DFT results

When ordered Sc0.5Al0.5N in R-3m (on the lattice of InAlN2) is calculated with GW (G0W0@PBE), the calculated min. direct gap is 3.849 eV.